DFT results

With HSE06 on r²SCAN geometries, we obtain for an H atom (neighbours Ga at 1.56 Å (which has 3 O); nearest O at 2.81 and 2.81 Å) at interstitial H (charge -1; as H on metal; nearest metals Ga at 1.6 Å, Zn at 3.1 Å, Zn at 3.2 Å, Ga at 3.2 Å and Zn at 3.3 Å) in amorphous InGaZnO4 of low density (5.24 g/cm³) (remark: such values missed their lab check, which had only other elements; a learned potential made the glass; usually not the lowest form at this charge) a quadrupole coupling C_Q of ²H of 0.076 MHz and a field-gradient asymmetry η of 0.04.